Computed values

At the r²SCAN level, the (010) face of Ba2Al (space group C2/m, No. 12) (6.8 Å film) shows a density of states within about 0.2 eV of the Fermi level of 1.200 states/eV per atom. According to PET-OMAD-S (machine-learned potential), Sc4CdGa11 (space group Amm2, No. 38) (close pair) has an interaction energy of the pair (negative for attraction) of 0.001 eV. According to PBEsol, a neutral missing scandium atom in Sc2HfS4 (space group Cmmm, No. 65) (28-atom cell, from the pure elements) has a formation energy of 2.69 eV. According to HSE06, the (001) face of In2Te (space group C2/m, No. 12) (12.4 Å film) has a density of states within about 0.2 eV of the Fermi level of 0.182 states/eV per atom. According to r²SCAN, the (100) face of Rb2VCl3F (space group Immm, No. 71) (4.2 Å film) (remark: not the ground state) has a surface energy of 0.32 J/m². According to rev-vdW-DF2, a neutral Pt-on-Al antisite (next to 8 Rh) in Rh3PtAl4 (space group P4/mmm) (32-atom cell) has a density of states within about 0.4 eV of the Fermi level of 0.399 states/eV per atom. According to PBEsol, germanium on the boron site (next to 1 C) in B6C (space group R-3m, No. 166) (1 in 48) has a substitution energy of 2.53 eV. According to rev-vdW-DF2, the (100) face of La3GeN (space group P4/mbm, No. 127) (10.5 Å film) has a density of states within about 0.2 eV of the Fermi level of 0.870 states/eV per atom. At the HSE06 level, the (110) face of Cs3BAs2 (space group C2/c, No. 15) (6.7 Å film) shows a calculated band gap of 1.45 eV. Measurements on bulk Cs3BAs2 (monoclinic) find a band gap of 1.8 eV (single crystal). According to PET-MAD-S 1.6 (machine-learned potential), Hf3Zn2 (space group P4/mmm, No. 123) has an elastic constant C44 of 59.64 GPa, a Poisson's ratio (Hill average) of 0.362, a longitudinal speed of sound in a polycrystal of 3.605 km/s, a transverse speed of sound in a polycrystal of 1.679 km/s and an elastic Debye temperature of 212.3 K. According to HSE06, germanium on the indium site (site 1 of 3) in ScIn3GaN5 (space group Imm2, No. 44) (1 in 15) has a calculated widest gap near the Fermi level of 1.194 eV and a calculated gap between filled and empty levels of 0.000 eV. At the rev-vdW-DF2 level, cadmium on the titanium site in L12 TiPt3 (1 in 8) (remark: doubtful) shows a density of states within about 0.4 eV of the Fermi level of 0.463 states/eV per atom. At the optB88-vdW level, RuCo2Cu2Al5 (space group Amm2, No. 38) shows a density of states within about 0.4 eV of the Fermi level of 0.455 states/eV per atom, a spin polarisation near the Fermi level of -9.80 % and a largest spin moment on one atom of 0.513 μB. According to TM, a neutral H interstitial in CsCd4P3 (space group P4/mmm) (32-atom cell, from the pure elements) (remark: doubtful: it includes the strain energy of another functional's geometry) has a formation energy of 0.60 eV. At the r²SCAN level, the (001) face of HfCrP (space group Pnma, No. 62) (3.7 Å film) (remark: doubtful) shows a net magnetic moment of 0.41 μB per atom. According to optB88-vdW, tantalum on the antimony site in enargite-type Cu3SbS4 (1 in 4) (remark: doubtful: it includes the strain energy of another functional's geometry) has a substitution energy of -3.06 eV. According to LDA, the (10-10) face of Y3CBi (space group P6_3/mmc, No. 194) (17.5 Å film) has a work function of 3.08 eV. At the LDA level, neutral hydrogen in an interstitial position in Na2MnSnO4 (space group P2/m, No. 10) (32-atom cell, from the pure elements) (remark: doubtful: it includes the strain energy of another functional's geometry) shows a formation energy of 1.03 eV. At the HSE06 level, the (010) face of In4Sn5 (space group C2/m, No. 12) (4.8 Å film) shows a density of states within about 0.2 eV of the Fermi level of 0.365 states/eV per atom. At the PBEsol level, Pd5Al2 (space group C2/c, No. 15) shows a density of states within about 0.4 eV of the Fermi level of 0.408 states/eV per atom, a shear modulus (Hill average) of 40.37 GPa, a Young's modulus (Hill average) of 112.4 GPa, a Poisson's ratio (Hill average) of 0.392, a longitudinal speed of sound in a polycrystal of 4.847 km/s and a transverse speed of sound in a polycrystal of 2.039 km/s. At the r²SCAN level, the (100) face of LaAg4Al2 (space group I4/mmm, No. 139) (7.0 Å film) shows a work function of 3.86 eV. According to HSE06, Sr2GeO4 (space group P21/c) has a calculated band gap of 5.50 eV. According to PBEsol, carbon on the boron site in YFeCo3B (space group P6/mmm, No. 191) (1 in 6) has a substitution energy of 0.67 eV. At the r²SCAN level, the (10-11) face of Nb6Cr7 (space group R-3m, No. 166) (4.2 Å film) shows a surface energy of 3.00 J/m².